Simulation summary

When Ti4CuBi2 (I4/mcm) is calculated with HSE, the D(E) averaged from about 0.4 eV below to about 0.4 eV above E_F is 0.819 states/eV per atom. When neutral Zr(Zn) in Zr-Zn-Sn compound Zr5Zn2Sn (Fmmm) (32-site supercell) is calculated with HSE, the D(E) averaged from about 0.4 eV below to about 0.4 eV above E_F is 0.863 states/eV per atom. When P(S) (5-fold site) in rhodium cobalt sulfide RhCo8S8 (I4/mmm) (1/16 substitution) is calculated with HSE, the D(E) averaged from about 0.4 eV below to about 0.4 eV above E_F is 0.281 states/eV per atom. We ran r²SCAN on Zn(Ni) in barium vanadium nickel arsenide BaVNiAs2 (I-4m2) (1/5 substitution) and found that its D(E) averaged from about 0.4 eV below to about 0.4 eV above E_F is 0.364 states/eV per atom, its spin polarization ratio near the Fermi energy is 74.41 %, its net magnetic moment of the simulation cell (spin only) is 7 μ_B and its largest on-site spin moment is 1.783 μ_B.